Computed values

Mg₂TiRh₅B₂ in P4/mbm by r²SCAN => absorptive part ε_2 of the interband dielectric function averaged from 800 to 2500 nm 33
Zn₂ICl₃ in Pmm2 by r2SCAN+rVV10 => mean Zn Bader volume 13.3 Å^3, mean I Bader volume 41.7 Å^3, mean Cl Bader volume 30.1 Å^3
LiLaZn2Ge2 in P-3m1 by r²SCAN => closest Zn–Ge contact distance 2.52 Å, closest Li–Zn contact distance 2.73 Å, closest La–Ge contact distance 3.13 Å
BaCuP2 in P2/m by HSE06 => calculated energy band gap 0.00 eV
Sr₄CaO₅ in I4/m by r²SCAN => elastic stiffness C16 5.1 GPa
Ag₄SnSb in P4mm by r²SCAN => L* value 82, colour parameter a* -2, CIELAB b* -5, chroma C* 5
SrTiGeO₅ in C2/c by r²SCAN => V_zz at the Sr nucleus 10.1 ×10²¹ V/m², (V_xx − V_yy)/V_zz at the Sr site 0.07, absolute value of eQV_zz/h at the strontium nucleus 74.3 MHz, highest ν_NQR(Sr) 12.4 MHz, V_zz at the Ti nucleus -8.97 ×10²¹ V/m², (V_xx − V_yy)/V_zz at the Ti site 0.20
V2IrSi2 in P4/mbm by r²SCAN => incompressibility 183 GPa
KTlPuCl₆ in Cc by r2SCAN+U => fully spin-polarised energy range at the top of the valence band 0.22 eV, absolute difference between majority- and minority-spin CBM energies 1.07 eV
Y₃Sb₂S in P-3m1 by r2SCAN+rVV10 => DOS at the Fermi level (SOC included) 0.27 per eV per atom
LiSr3BiO6 in C2/c by r2SCAN shifted to the HSE06 gap => static index of refraction (electronic only) 1.90, high-frequency relative permittivity 3.60, refractive index at 589 nm 1.94, long-wavelength birefringence 0.010, optical birefringence at 589 nm 0.012, Abbe number 28
HfRuB₄ in Cmmm by r²SCAN => imaginary part of the interband dielectric function at 0.5 eV 37, imaginary part of the interband dielectric function at 0.75 eV 28, imaginary part of the interband dielectric function at 1 eV 27, imaginary part of the interband dielectric function at 1.25 eV 25, imaginary part of the interband dielectric function at 1.5 eV 20, imaginary part of the interband dielectric function at 2 eV 19